At the r²SCAN+rVV10 level, Bi4TeS2 (space group R-3m) shows a G-modulus of 20 GPa and an elastic modulus (E) of 52 GPa.
At the r2SCAN level, Mn$_2$Co$_4$GaGe (space group R-3m) shows a G-modulus of 108 GPa and an elastic modulus (E) of 275 GPa.
According to r2SCAN, Ca$_3$Cu$_6$Ga$_5$ (space group Immm) has a G-modulus of 34 GPa and an elastic modulus (E) of 88 GPa.
At the r2SCAN level, Nb$_2$In$_4$C$_5$ (space group R-3m) shows a G-modulus of 49 GPa and an elastic modulus (E) of 130 GPa.
At the r2SCAN level, YCo$_2$B$_2$ (space group I4/mmm) shows a G-modulus of 114 GPa and an elastic modulus (E) of 275 GPa.
According to r2SCAN, YIrGe (space group Pnma) has a G-modulus of 72 GPa and an elastic modulus (E) of 185 GPa.
According to r²SCAN+U, BaV$_8$O$_{16}$ (space group P-1) has a G-modulus of 52 GPa and an elastic modulus (E) of 140 GPa.
According to r2SCAN, Ga$_2$O$_3$ (space group Cmc2$_1$) has a G-modulus of 33 GPa and an elastic modulus (E) of 85 GPa. In experiments on Ga2O3 (β, C2/m), the shear modulus is 88 GPa (298 K, Voigt average of measured single-crystal stiffnesses) and the Young's modulus is 261 GPa (single crystal, thin suspended crystal, nanomechanical resonator).
At the r2SCAN level, Te2O5 (space group P21) shows a G-modulus of 45 GPa and an elastic modulus (E) of 105 GPa.
At the PBEsol level, Cr$_2$C (space group P-31m) shows a G-modulus of 158 GPa and an elastic modulus (E) of 404 GPa.
At the r²SCAN+U level, AgCoF6 (space group P-1) shows a G-modulus of 19 GPa and an elastic modulus (E) of 46 GPa.
At the r2SCAN level, Sr2CoAl8 (space group P4/mmm) shows a G-modulus of 58 GPa and an elastic modulus (E) of 133 GPa.
According to r2SCAN, BiRuTe (space group P2$_1$/c) has a G-modulus of 69 GPa and an elastic modulus (E) of 171 GPa.
According to r2SCAN, ordered Hg$_{0.8}$Cd$_{0.2}$Se (space group I-4m2) has a G-modulus of 14 GPa and an elastic modulus (E) of 38 GPa.
According to r2SCAN, Y2Tl3 (space group P4/m) has a G-modulus of 30 GPa and an elastic modulus (E) of 76 GPa.
At the r²SCAN+U level, ZrVO$_4$ (space group C2/m) shows a G-modulus of 49 GPa and an elastic modulus (E) of 131 GPa.
According to r²SCAN+U, YCr$_2$AsO$_8$ (space group Cm) has a G-modulus of 25 GPa and an elastic modulus (E) of 67 GPa.
According to r²SCAN+rVV10, Y2GeAs (space group R-3m) has a G-modulus of 32 GPa and an elastic modulus (E) of 85 GPa.
According to r²SCAN+rVV10, LiSrSb (space group Pnma) has a G-modulus of 29 GPa and an elastic modulus (E) of 70 GPa.
At the r2SCAN level, LaHS (space group P6$_3$/mmc) shows a G-modulus of 56 GPa and an elastic modulus (E) of 136 GPa.
At the r²SCAN+rVV10 level, YCd$_4$ (space group I4/m) shows a G-modulus of 15 GPa and an elastic modulus (E) of 42 GPa.
At the r2SCAN level, ordered Sn$_{0.5}$Ge$_{0.25}$Si$_{0.25}$ (space group I-42d) shows a G-modulus of 39 GPa and an elastic modulus (E) of 97 GPa.
At the r2SCAN level, La(IO$_3$)$_3$ (space group Cc) shows a G-modulus of 23 GPa and an elastic modulus (E) of 58 GPa.
At the PBEsol level, NaCd$_2$ (space group P6/mmm) shows a G-modulus of 17 GPa and an elastic modulus (E) of 43 GPa.